Computed values

fluorinated α-Al2O3(0001), with 15.3 bridging F per nm², after replacing 4.4 O per nm² by 2 F each, 1.37 nm² cell by r²SCAN+rVV10 (remark: a rebuilt layer, which a real surface needn't reach) -> number of broken back bonds in the cell 3